{"formula": "bare Pt(111)", "case": "one impact of a neutral 14.3 eV Xe atom, incident at 45° from the normal, on a line that passes 1.59 Å from Pt at the top and 1.69 Å from Pt at the top, slab at 0 K", "xc": "r2SCAN molecular dynamics", "remark": "one trajectory, not a mean", "greatest depth of the Xe (below the host's highest atom, negative above it) [Å]": -1.58, "closest approach of the projectile to any Pt atom [Å]": 2.09, "greatest recoil energy of any of the slab's Pt atoms [eV]": 2.39}